First-principles data

LAK on r2SCAN geometries run on amorphous InGaZnO4 (cooled at 3 K/ps), Zn atom (bonded to 4 O; 3.53 Å from the defect) at interstitial H (charge +1; as a hydroxyl; nearest metals In at 2.6 Å, Zn at 2.6 Å, In at 2.6 Å, Ga at 2.7 Å and Zn at 2.9 Å) (remark: such values missed their lab check; a learned potential made the glass; includes a lasting rearrangement of the glass) finished: ⁶⁷Zn quadrupolar coupling constant C_Q = 13.8 MHz
ωB97X-D3(BJ) run on gaseous IrI(CO)3⁺, doublet, cation of: tricarbonyliodoiridium finished: widest angle at iridium between Ir–C and Ir–I bonds = 153 degrees
HSE06 run on γ-InSe (R3m, #160), interstitial Ru (Ru_i), μi = μi(pure element) for every species (remark: a lower state may be missing; a hybrid suits this metal reservoir poorly; not checked against measurements) finished: E_form (EF at midgap) = 1.55 eV, lowest-formation-energy charge state at midgap = 0.00 e, E_f(q = +1, EF = E_VBM) = 1.37 eV, E_f(q = 0, EF = E_VBM) = 1.55 eV
transition-state theory on optB88-vdW//r2SCAN+rVV10 run on clean TiN (100) facet, tricarbonyl(trimethylenemethane)ruthenium adsorbed on a full inhibitor layer of trimethoxy(propyl)silane (bound by Si(nPr)(OMe)3 → SiC5H13O2* + CH3O*; 1.7 per nm²), less one molecule per cell,, slab cell with a surface area of 1.78 nm² (remark: not checked against measurements; with estimated vibrations) finished: molecular desorption activation energy from the local Arrhenius slope at 250 °C = 1.54 eV, log10(k_des/s⁻¹) for molecular desorption at 150 °C = 1.0, log10(k_des/s⁻¹) for molecular desorption at 250 °C = 4.5, log10(k_des/s⁻¹) for molecular desorption at 350 °C = 6.9
HSE06 on r2SCAN geometries run on amorphous 5:1:3 indium-gallium-zinc oxide, Zn atom (bonded to 4 O; 2.24 Å from the defect) at interstitial H (charge +1; as a hydroxyl; nearest metals Zn at 2.2 Å, Ga at 2.4 Å, In at 2.5 Å, In at 2.8 Å and In at 2.9 Å) (remark: such values missed their lab check; a learned potential made the glass) finished: ⁶⁷Zn quadrupolar coupling constant C_Q = 19.8 MHz
transition-state theory on rev-vdW-DF2//r2SCAN+rVV10 run on bare anatase TiO2(101), etch step *OH + *OH → *O + H2O(g) (H2O forming from OH and a neighbouring OH; once the site has reacted with 2 HCl), A = 1.16 nm² per surface cell (remark: not checked against measurements; the initial surface may have a lower form; the products lie above the transition state) finished: log10 of the rate constant of the barrier-crossing step at 25 °C, with k in s⁻¹ = 1.3, log10 of the rate constant of the barrier-crossing step at 250 °C, with k in s⁻¹ = 6.0, log10 of the rate constant of the barrier-crossing step at 600 °C, with k in s⁻¹ = 8.5
HSE06 on r2SCAN geometries run on amorphous 1:3:6 indium-gallium-zinc oxide, Zn atom (bonded to 4 O; 3.05 Å from the defect) at interstitial H (charge +1; as a hydroxyl; nearest metals Zn at 2.4 Å, Zn at 2.5 Å, Zn at 2.7 Å, Ga at 2.9 Å and In at 2.9 Å) (remark: such values missed their lab check; a learned potential made the glass) finished: ⁶⁷Zn quadrupolar coupling constant C_Q = -15.3 MHz
RPBE on r2SCAN geometries run on W2C (P-31m, #162), vacancy-mediated Al diffusion, occupying the W lattice site, associated with a missing W atom (remark: the same calculation in r2SCAN missed its lab check) finished: activation energy of diffusion at a fixed vacancy concentration = 2.64 eV